DFT results

With CHGNet 0.3.0 (machine-learned potential), we obtain for Ca6CoNiTi2O12 [R32] a bulk modulus B of 104 GPa. With PET-OMat-S (machine-learned potential), we obtain for monoclinic CoMoGe2 [P2_1] a bulk modulus B of 158 GPa. With SevenNet-0 (machine-learned potential), we obtain for rhombohedral BiSb3Sn4O14 [R-3m] a bulk modulus B of 158 GPa. Calculations on hexagonal AlB5N6 [P-62m] with r2SCAN+rVV10 yield a bulk modulus B of 135 GPa.